{"compound": "monoclinic TaNb2Te6H3", "space_group": "Cm", "method": "HSE06+D3(BJ)", "remark": "doubtful", "effective mass of electrons [m_e]": 0.37}
{"compound": "monoclinic Zn4Hg2Se2TeS3", "space_group": "C2", "method": "DFT (r2SCAN)", "effective mass of electrons [m_e]": 0.10}